| Formula | Symmetry | Case | Theory | Remark | E$_{form}$ [eV atom⁻¹] | lab value |
|---|---|---|---|---|---|---|
| rhombohedral LiF$_{2}$H | R-3m | - | r2SCAN+rVV10 | - | -2.5 | formation enthalpy -225.22 kcal/mol (298 K) |
| BaMgCu2P2 | P-3m1 | - | DFT (PBEsol) | - | -0.6 | - |
| Nb2CrB6 | P6/mmm | - | DFT-LDA | - | -0.6 | - |
| tetragonal NaBiSn$_{2}$O$_{6}$ | P4/mmm | - | DFT-LDA | doubtful: it includes the strain energy of another functional's geometry | -1.7 | - |
| tetragonal LuBiAl$_{2}$O$_{6}$ | P4/mmm | - | rev-vdW-DF2 | doubtful: it includes the strain energy of another functional's geometry | -2.8 | - |
| rhombohedral InAl$_{4}$P$_{4}$Sb | R3m | - | DFT (PBEsol) | - | -0.4 | - |
| hexagonal LaAg$_{3}$Al$_{2}$ | P6/mmm | - | RPA@r2SCAN | - | -0.2 | - |
| Hf$_{2}$CS MAX phase | - | - | DFT (PBEsol) | - | -1.5 | - |
| cubic TaHfW$_{2}$ | Fm-3m | - | vdW-DF2 | - | 0.0 | - |
| Zr2Fe3Ni | R-3m | - | hybrid DFT (HSE06) | not the ground state; doubtful | -0.2 | - |
| rhombohedral Sc$_{4}$NiPt$_{2}$Au | R-3m | - | DFT (r2SCAN) | - | -1.0 | - |
| tetragonal Mg$_{2}$Au$_{5}$P$_{2}$ | P4/mmm | - | r2SCAN+rVV10 | - | -0.1 | - |
| KRb2Ag3O6 | C2/m, No. 12 | C2/m ordered phase, 67% dissimilar pairs | DFT (PBEsol) | - | -0.7 | - |
| orthorhombic CrRuP | Pnma | - | DFT (PBEsol) | - | -0.5 | - |
| tetragonal Co$_{5}$Al$_{4}$Si | P4/mmm | - | PET-OMat-S (machine-learned potential) | - | -0.6 | - |
| orthorhombic Ru$_{6}$In$_{5}$Sn | Cmmm | - | SG4 | - | 0.0 | - |